{"formula": "hydroxylated anatase TiO2(001) surface (4.7 terminal OH/nm²)", "case": "Cl atom (bonded to Si) of intact adsorbed Si(nPr)Cl3, coverage = 0.78/nm2", "xc": "r2SCAN ΔSCF on r2SCAN+rVV10 geometries", "remark": "its lab check passed, but had no case like this; the real surface's full reconstruction is left out", "Cl 2p3/2 core-level binding energy (CLBE, from the surface's pre-adsorption vacuum level, aligned to one measured peak) [eV]": 204.82}
{"formula": "AlN(0001) surface with 3/4 of the topmost Al atoms terminated by OH and the remaining 1/4 by H2O", "case": "Cl atom (bonded to Si; accepting 2 H bonds from O; one of 2 alike) of intact adsorbed SiCl4, coverage = 1.00/nm2", "xc": "PBEsol ΔSCF on r2SCAN+rVV10 geometries", "remark": "its lab check passed, but had no case like this; the slab has an unscreened polarization field; the surface is metastable, as it has a lower form; partly dissociated, with a bond stretched by over 18%; the slab's own field lowers the top's lines by roughly 0.55 eV against the substrate's; a bond of the surface opens", "Cl 2p3/2 core-level binding energy (CLBE, from the surface's pre-adsorption vacuum level, aligned to one measured peak) [eV]": 203.38}
{"formula": "SiO2 (amorphous, 4.1 surface OH per nm²)", "case": "Cl atom (in ClOV; bonded to V) of the adsorbed product of the step O-H* + O-VOCl2* → (O)2VOCl* + HCl (earlier: VOCl3 binds at O-H and loses Cl as HCl), coverage = 0.69/nm2", "xc": "HSE06 ΔSCF on r2SCAN+rVV10 geometries", "remark": "its lab check passed, but had no case like this; one small patch, and a learned potential made the glass; the surface is metastable, as it has a lower form; the product may have lower forms", "Cl 2p3/2 core-level binding energy (CLBE, from the surface's pre-adsorption vacuum level, aligned to one measured peak) [eV]": 205.61}
{"formula": "amorphous HfO2 with 6.7 F per nm²", "case": "Cl atom (bonded to Ti; Cl-Ti 2.19 Å) of intact adsorbed TiCl4, coverage 0.84 per nm²", "xc": "HSE06 ΔSCF on r2SCAN+rVV10 geometries", "remark": "its lab check passed, but had no case like this; one small patch, and a learned potential made the glass; the surface is metastable, as it has a lower form; a bond of the surface opens", "Cl 2p3/2 core-level binding energy (CLBE, from the surface's pre-adsorption vacuum level, aligned to one measured peak) [eV]": 204.17}
{"formula": "bare Ge(100) p(2×2) surface with tilted dimers", "case": "Cl atom (in Cl2Ge; bonded to Ge, and to Ge of the surface; one of 2 alike) of reacted GeCl4 (split into Cl2Ge (on Ge) and 2 × Cl (on Ge)), coverage = 0.78/nm2", "xc": "PBEsol ΔSCF on r2SCAN+rVV10 geometries", "remark": "its lab check passed, but had no case like this; other products may be lower", "Cl 2p3/2 core-level binding energy (CLBE, from the surface's pre-adsorption vacuum level, aligned to one measured peak) [eV]": 203.74}
{"formula": "pristine β-Si3N4(10-10)", "case": "Cl atom (in Cl2Zr; bonded to Zr, and to Si of the surface) of reacted ZrCl4 (split into Cl2Zr (on N and Si) and 2 × Cl (on Si)), coverage = 0.76/nm2", "xc": "PBEsol ΔSCF on r2SCAN+rVV10 geometries", "remark": "its lab check passed, but had no case like this; other products may be lower", "Cl 2p3/2 core-level binding energy (CLBE, from the surface's pre-adsorption vacuum level, aligned to one measured peak) [eV]": 206.45}
{"formula": "hydroxylated (1-102) surface of α-Al2O3 with OH coverages of 4.1 nm⁻² (terminal) and 4.1 nm⁻² (bridging)", "case": "Cl atom (bonded to Al of the surface; accepting 2 H bonds from O) of reacted SiCl4 (split into Cl3Si (on O) and Cl (on Al)), coverage = 0.82/nm2", "xc": "r2SCAN ΔSCF on r2SCAN+rVV10 geometries", "remark": "its lab check passed, but had no case like this; other products may be lower", "Cl 2p3/2 core-level binding energy (CLBE, from the surface's pre-adsorption vacuum level, aligned to one measured peak) [eV]": 203.94}
{"formula": "bare InP(110)", "case": "Cl atom (bonded to In of the surface) of the adsorbed product of the step TiCl4 → TiCl3* + Cl*, coverage 0.68 per nm²", "xc": "PBEsol ΔSCF on r2SCAN+rVV10 geometries", "remark": "its lab check passed, but had no case like this; the product may have lower forms", "Cl 2p3/2 core-level binding energy (CLBE, from the surface's pre-adsorption vacuum level, aligned to one measured peak) [eV]": 202.58}